Calculated properties

W-terminated WC-type WC(0001) / bcc Mo(110) junction, listed from the bottom up, matched at 14:15 surface cells, strained by up to 1.1%, close-packed rows parallel by PBEsol + spin-orbit coupling + Landauer transport (remark: the same calculation in r2SCAN missed its lab check on sharp joins of pure metals; an idealized interface) → specific resistance (resistance × area) 5.47 fΩ m², average electron reflection probability R from the lower WC side 43.4 %, mean electron reflection probability for incidence from the upper Mo 89.8 %, area-normalised Landauer conductance, G/A 0.1218 ×10¹⁵ S/m²
isolated neutral O–Te atom pair, lowest electronic state found, relative to the separate atoms by scalar-relativistic r²SCAN (remark: not checked against measurements) → potential energy of interaction with the atoms 1.1 Å apart 39.48 eV, potential energy of interaction with the atoms 1.2 Å apart 21.04 eV, potential energy of interaction with the atoms 1.3 Å apart 9.711 eV, potential energy of interaction with the atoms 1.4 Å apart 2.944 eV, potential energy of interaction with the atoms 1.5 Å apart -0.946 eV, potential energy of interaction with the atoms 1.6 Å apart -3.046 eV
Mo2N (I4_1/amd, no. 141), Ni_Mo by optB86b-vdW on r²SCAN geometries (remark: not checked against measurements; the host's order may not be its lowest; the perfect host can distort, which makes this less sure; may not be converged with the cell's size) → E_sol(Ni), μ_Ni = E_bulk(Ni), μ_Mo = E_bulk(Mo) 0.36 eV
gaseous La(SH)2, name: bis(sulfanyl)lanthanum by ωB97M-V//ωB97X-D3(BJ) (remark: a ground state's spin is unsure) → proportion of La 6s character in the extra electron's orbital in the optimised anion structure 65 %, proportion of La 5d character in the extra electron's orbital in the optimised anion structure 25 %, portion of the geometry-optimised anion's extra-electron orbital falling outside the shells occupied in the free atoms 7 %, RMS radius of the excess-electron orbital in the relaxed anion 2.7 Å
o-ZrO2 (Pca2₁, polar), (011) film at +1% biaxial strain, single domain, axis 1 the long one and 3 along the polarization as counted from fluorite by PBEsol (remark: not checked against measurements) → elastic stiffness C44 81 GPa, elastic stiffness C55 78 GPa, elastic stiffness C66 115 GPa
Pd/Si-terminated Fe2P-type Pd2Si(0001) with one adsorbed Cl atom per cell, cut with its top layer 1.75 Å above the next (Pd/Si) layer, termination variant 1, 145 Å² surface cell by r2SCAN (remark: not checked against measurements) → k∥-conserving fraction of electron reflection 0.75, fraction of electron reflection that is interband 0.25
NiCl2 surface with (10-14) orientation, ligand transfer Cl* + CF3COOH → CF3COO* + HCl, which hands CF3COO to a top Ni atom (originally bonded to 5 Cl), 1.44 nm² cell by HSE06-D3(BJ)//r²SCAN+rVV10 (remark: not checked against measurements) → reactant adsorption energy before reaction (negative means binding) -0.86 eV, energy change of reaction, separated reactants to products after desorption 0.59 eV, ΔE from separated reactants to adsorbed products, prior to desorption 0.16 eV, product desorption energy 0.43 eV, reaction energy ΔE = E(separated products) − E(separated reactants), lowest-energy surface structure found 0.48 eV
ion-pair production in the gas phase (e + SO2Cl2 → SO2Cl⁺ + Cl⁻ + e) by PBE0-D3(BJ)//ωB97X-D3(BJ) (remark: not checked against measurements) → thermodynamic threshold energy at 0 K 9.04 eV
transition state for the gas-phase ligand-exchange reaction SiCl(CH3)3 + AlH3 → SiHCl(CH3)2 + AlH2(CH3), singlet path by ωB97X-D3(BJ) → absolute value of the imaginary frequency 262 cm⁻¹, length of the additional Si-Al bond between the two reactants 2.65 Å, Mayer bond order of the additional Si–Al bond between the two reactants 0.30, net Hirshfeld charge on the first reactant moiety 0.06 e
SiH3SiH2(ads) → SiH3(ads) + SiH2(ads) on IrSi(011) with Si termination, axes b < a < c by harmonic transition-state theory on rev-vdW-DF2 (remark: this method missed its lab check on barriers; further bonds break past the saddle) → 300 °C reverse rate constant per site at unit coverages, log10(k/s⁻¹) 0.1
dissociative attachment process e + PtBr(CO) → Br⁻ + Pt(CO) in the gas phase by B2GP-PLYP-D3(BJ)//ωB97X-D3(BJ) (remark: not checked against measurements; includes a large, rough spin-orbit shift) → thermodynamic threshold energy at 0 K -0.73 eV
gas-phase reaction GeH2F2 → GeHF2 + H by PBE0-D3(BJ) → bond dissociation enthalpy, ΔH_298 335.4 kJ/mol, entropy of reaction at 298 K and 1 bar 125 J/(mol K)
gaseous Ni(MeCp)(OH), name: hydroxo(methylcyclopentadienyl)nickel by PBE0-D3(BJ)//ωB97X-D3(BJ) (remark: the singlet is spin-contaminated, so the true gap is probably about twice this) → singlet–triplet electronic energy gap (ES − ET) 0.46 eV
gas-phase ligand exchange MoCp2Cl2 + AlH3 → MoHCp2Cl + AlH2Cl by PBE0-D3(BJ)//ωB97X-D3(BJ) (remark: not checked against measurements) → singlet TS enthalpy relative to isolated reactants (T = 298 K) -4.1 kJ/mol
the gas-phase reaction GeCl3(OEt) → GeCl3(OH) + C2H4 by ωB97M-V//PBE0-D3(BJ) (remark: not checked against measurements) → heat of reaction at 298 K (ΔH, negative if exothermic) 62.1 kJ/mol, ΔG (298 K, 1 bar) 13 kJ/mol, ΔG (500 K, 1 bar) -23 kJ/mol, ΔG (700 K, 1 bar) -59 kJ/mol
ordered Hf0.5Zr0.5O2 (Pc, no. 7), Al_Zr, polar orthorhombic phase, Hf and Zr in alternate (001) planes, charge +1, spin 1, about C1 symmetry, nucleus: O with 1 Al at 1.95 Å, 1 Zr at 2.05 Å and 1 Hf at 2.19 Å, 2.4 Å from the atom with the most spin by r²SCAN on HSE06 geometries (remark: a lower, rearranged state exists) → ¹⁷O quadrupolar coupling constant CQ -1.84 MHz, local spin population from Voronoi analysis 0.191 electrons
c-[C(CHCH3)CHCH(O)CHCH]* + O* → c-[C(CCH3)CHCH(O)CHCH]* + OH* on Ru(10-11) by optB88-vdW//rev-vdW-DF2 (remark: not checked against measurements) → surface reaction energy ΔE, each adsorbate in its own cell 0.42 eV
dissociation of gaseous Sc(SH)3 into Sc(SH)2 and SH by PBE0-D3(BJ)//ωB97X-D3(BJ) (remark: not checked against measurements) → bond cleavage energy at 0 K 3.91 eV
amorphous Ga-Zn oxide (Ga:Zn = 1:5), O atom (bonded to 4 Zn at 1.95 to 2.00 Å), defect-free, quenched sample 2 by r²SCAN with semicore states (remark: such values missed their lab check; a learned potential made the glass; the sign means little, as η is near 1) → ¹⁷O quadrupolar coupling constant C_Q -1.78 MHz
w-AlN, diffusion of interstitial Zn, path: the lowest for long-range travel within one plane, charge +2 by HSE06 (remark: a rival form or path lies close; not checked against measurements) → activation volume for migration (positive when the barrier increases with pressure) 3.0 Å³, rate of change of the diffusion barrier with equibiaxial tensile strain in the (001) plane 59 meV/%, lower limit over orientations of the slope of hopping barrier versus tensile strain, uniaxial loading along [100] 19 meV/%, highest change in migration barrier per unit tensile strain over all orientations, uniaxial stress along [100] 24 meV/%
gaseous MoCpF2⁺, triplet, cation of: (cyclopentadienyl)difluoromolybdenum by ωB97X-D3(BJ) (remark: a ground state's spin is unsure) → shortest centre–ligand Mo–C bond distance 2.270 Å, longest Mo–C distance from the central atom to a ligand 2.342 Å, Mo–F distance (center to ligand) 1.836 Å, minimum cyclopentadienyl–molybdenum–fluorine angle 118 deg, maximum Cp–Mo–F angle 124 deg, angle F-Mo-F 118 deg
gaseous Pt(C2H4)(CO)3 by PBE0-D3(BJ) → shortest Pt-C bond length (center to ligand) 1.922 Å, largest Pt-C separation between central Pt and a ligand C 2.317 Å, IAO partial charge of the central Pt atom 0.81 e, net atomic charge of the central platinum atom by Bader partitioning 0.30 e
amorphous In-Ga-Zn oxide (In:Ga:Zn = 1:3:6), O atom (bonded to 1 Ga and 3 Zn; 2.99 Å from the defect) at an O vacancy holding two H (charge 0; as two H on metals; the missing O was bonded to 1 Ga and 3 Zn; nearest metals Ga at 1.9 Å, Zn at 2.0 Å, Zn at 2.0 Å, Zn at 2.3 Å and Ga at 3.4 Å) by LAK on r²SCAN geometries (remark: such values missed their lab check; a learned potential made the glass) → ¹⁷O quadrupolar coupling constant C_Q -2.68 MHz
otherwise H-saturated Si(001)(2×1) containing rebonded SB steps, reaction Si2H6(g) → SiH3* + SiH3* (dissociative adsorption) at two neighbouring rebonded atoms at a step's foot (bare Ge and bare Ge), 4.73 nm² cell by transition-state theory on r²SCAN+rVV10 (remark: this method missed its lab check on barriers) → log10 of the reaction rate per free site in s⁻¹ from the gas at 1 Torr and 400 °C 2.4, log10 of the reaction rate per free site in s⁻¹ from the gas at 1 Torr and 600 °C 2.3, log10 of the reaction rate per free site in s⁻¹ from the gas at 1 Torr and 800 °C 2.3, log10 of the reaction rate per free site in s⁻¹ from the gas at 1 Torr and 1000 °C 2.3, base-10 logarithm of the rate constant (s⁻¹) at 400 °C, with the adsorbed state as the initial state 9.7, base-10 logarithm of the rate constant (s⁻¹) at 600 °C, with the adsorbed state as the initial state 10.2